{"formula": "orthorhombic tridymite (silicon dioxide)", "sg": "C222_1, #20", "xc": "LDA", "remark": "doubtful", "hole effective mass (harmonic mean over directions) [mₑ]": 2.250}
{"formula": "RbKH4N2", "sg": "Pm", "case": "-0.75% uniaxial strain along [100]", "xc": "LDA", "hole effective mass (harmonic mean over directions) [mₑ]": 1.403, "elastic strain energy [meV/atom]": 0.104, "uniaxial stress (tension positive) [GPa]": -0.224}
{"formula": "In2AlN3", "sg": "Cmc21", "case": "+2.25% biaxial strain in the (100) plane", "xc": "PBE+D4", "hole effective mass (harmonic mean over directions) [mₑ]": 0.205, "elastic strain energy [meV/atom]": 11.60, "⟨σ∥⟩ (tension positive) [GPa]": 6.236}
{"formula": "KRbY2Cd2As4", "sg": "Cm", "case": "-1.5% biaxial strain in the (001) plane", "xc": "PBEsol", "hole effective mass (harmonic mean over directions) [mₑ]": 0.397, "elastic strain energy [meV/atom]": 3.381, "⟨σ∥⟩ (tension positive) [GPa]": -1.323}
{"formula": "Mg2CdZn2O5", "sg": "R3m", "case": "+2.25% biaxial strain in the (10-10) plane", "xc": "PBE", "hole effective mass (harmonic mean over directions) [mₑ]": 0.568, "elastic strain energy [meV/atom]": 6.835, "⟨σ∥⟩ (tension positive) [GPa]": 3.825}
{"formula": "trigonal HfZrS4", "sg": "P3m1, #156", "xc": "LDA (VWN)", "hole effective mass (harmonic mean over directions) [mₑ]": 0.754}
{"formula": "TiSiC2", "sg": "Cm", "case": "at 2 GPa", "xc": "PBE", "hole effective mass (harmonic mean over directions) [mₑ]": 0.846}
{"formula": "monoclinic In4GaBP6", "sg": "Cm, #8", "xc": "LDA", "hole effective mass (harmonic mean over directions) [mₑ]": 0.130}
{"formula": "monoclinic GeSiO4", "sg": "P2, #3", "xc": "PBEsol", "remark": "doubtful", "hole effective mass (harmonic mean over directions) [mₑ]": 5.138}
{"formula": "tetragonal KAuRe2O8", "sg": "I-4, #82", "xc": "PBEsol", "hole effective mass (harmonic mean over directions) [mₑ]": 3.977}
{"formula": "trigonal lanthanum yttrium oxide", "sg": "P3m1, #156", "case": "uniaxial ε_[0001] = +1.5%, ε⊥ = 0", "xc": "PBEsol", "remark": "doubtful", "hole effective mass (harmonic mean over directions) [mₑ]": 1.121}
{"formula": "monoclinic Ta3VO10", "sg": "Pm, #6", "case": "under biaxial strain of -1% in the (001) plane", "xc": "GLLB-SC", "hole effective mass (harmonic mean over directions) [mₑ]": 2.997}
{"formula": "cubic K2AuYCl6", "sg": "Fm-3m, #225", "xc": "PBEsol", "hole effective mass (harmonic mean over directions) [mₑ]": 0.744}
{"formula": "cubic rubidium lead tribromide", "case": "at 6 gigapascals", "xc": "SCAN", "hole effective mass (harmonic mean over directions) [mₑ]": 0.073}
{"formula": "monoclinic YSc4GaN6", "sg": "Cm, #8", "case": "under biaxial strain of +1% in the (100) plane", "xc": "r2SCAN", "hole effective mass (harmonic mean over directions) [mₑ]": 0.425, "elastic strain energy [meV/atom]": 2.909, "⟨σ∥⟩ (tension positive) [GPa]": 4.212}
{"formula": "tetragonal SrPbTi2O6", "sg": "I-42m, #121", "case": "under biaxial strain of -1% in the (001) plane", "xc": "PBE", "hole effective mass (harmonic mean over directions) [mₑ]": 0.966}